Computed values

Formula	Symmetry	System	Theory	E<sub>vac</sub> − E<sub>VBM</sub> [eV]
PtPb<sub>2</sub>O<sub>4</sub>	Pbam	(110) facet	r2SCAN+rVV10	3.8
Sn<sub>2</sub>SrBa<sub>3</sub>O<sub>6</sub>	P-3m1	(0001) facet	DFT (r2SCAN)	3.6
Si<sub>2</sub>BP	Cc	(010) facet	r2SCAN+rVV10	5.1
AlCdSbS	R3m	(11-20) facet	r2SCAN+rVV10	5.3
Lu<sub>2</sub>Ba<sub>3</sub>O<sub>6</sub>	I4/mmm	(001) facet	DFT (r2SCAN)	4.2
BaLu2Te4	Pnma	(100) surface	DFT-PBEsol	4.2
antiperovskite Mg<sub>3</sub>SbN	-	(100) facet	DFT (r2SCAN)	4.8
In<sub>2</sub>GeSe	I-42d	(110) facet	r2SCAN+rVV10	5.0